Compound; Case; Method; Remark; E_th (thermochemical, 0 K) [eV]
the gas-phase dissociative electron attachment e⁻ + i-C3F7 → C3F6⁻ + F; parent molecule: heptafluoroisopropyl radical; B2GP-PLYP-D3(BJ)//ωB97X-D3(BJ); not checked against measurements; 2.51
gas-phase ion-pair formation e⁻ + Ir(chd) → Ir⁻ + chd⁺ + e⁻; chd: 1,3-cyclohexadiene; B2GP-PLYP-D3(BJ)//ωB97X-D3(BJ); not checked against measurements; 9.08